| Compound | Space group | System | Functional | Specific surface energy [J/m^2] |
|---|---|---|---|---|
| Tl8Ti8W7SeO40F8(1 1 -1) surface | C2 | - | r²SCAN | 0.5 |
| Ba3Sr4O7(1 0 5) surface | Immm | - | r²SCAN | 0.6 |
| YAgSb2(1 0 2) surface | P4/nmm | - | r²SCAN | 0.7 |
| LuAcO3(0 0 1) surface | Pnma | - | r²SCAN | 1.2 |
| Ga7Al24SbN32(0 1 0) surface | Cm | - | r²SCAN | 2.3 |
| TiW2O8 | P2/c | (010) surface | r²SCAN | 0.3 |
| CuNb2Te4(1 0 -2) surface | Pm | - | r²SCAN+rVV10 | 0.5 |
| Sc4TaN5(10-11) surface | P63/mmc | - | r²SCAN+rVV10 | 2.7 |